Simulation summary

## chromium vanadate (CrVO4) [#74]
rSCAN results
remark: doubtful: it includes the strain energy of another functional's geometry
formation energy: -2.43 eV atom⁻¹

## Mg3ZnSSe3 [R3m]
PET-OMat-S (machine-learned potential) results
formation energy: -1.14 eV atom⁻¹

## NbTa2CN2 [#38]
PET-MAD-S 1.6 (machine-learned potential) results
formation energy: -1.02 eV atom⁻¹

## AgSbO3 [R-3c]
SevenNet-l3i5 (machine-learned potential) results
formation energy: -0.89 eV atom⁻¹

## Sn2CuIn [#51]
LAK results
remark: doubtful: it includes the strain energy of another functional's geometry
formation energy: 0.26 eV atom⁻¹

## PbTiBa2O6 [#38]
r²SCAN results
formation energy: -2.68 eV atom⁻¹

## Ti3ZrSi4 [#25]
TPSS results
remark: doubtful: it includes the strain energy of another functional's geometry
formation energy: -0.57 eV atom⁻¹

## MoCr2TaN4 [#25]
SevenNet-0 (machine-learned potential) results
formation energy: -0.51 eV atom⁻¹

## GaInS2 [#156]
rev-vdW-DF2 results
formation energy: -0.64 eV atom⁻¹

## AlCo2Nb [#123]
revPBE results
remark: doubtful: it includes the strain energy of another functional's geometry
formation energy: -0.34 eV atom⁻¹

## Hf2Ge2TeO [#99]
GGA-PBEsol results
remark: doubtful: it includes the strain energy of another functional's geometry
formation energy: -0.93 eV atom⁻¹

## CdSiN2 [P-6m2]
GGA-PBEsol results
formation energy: 0.57 eV atom⁻¹

## SiC3O8 [#156]
GGA-PBE results
formation energy: -1.08 eV atom⁻¹

## AlIn2NSb2 [#44]
PET-OMAD-S (machine-learned potential) results
formation energy: -0.05 eV atom⁻¹

## Ag3FBr2 [#164]
RPBE results
formation energy: -0.62 eV atom⁻¹

## Cu2AsCl [P3m1]
GGA-PBE results
formation energy: -0.11 eV atom⁻¹